DFT results

BeCdTe$_{2}$ (Cm, #8)
functional: r2SCAN+rVV10 and r2SCAN
strongest Raman line: 56 cm-1
strongest Raman line percent of area: 32
strongest Raman line efficiency: 1200 ×10⁻⁹ per cm per sr
total Raman efficiency: 3800 ×10⁻⁹ per cm per sr
mean electronic permittivity: 7.35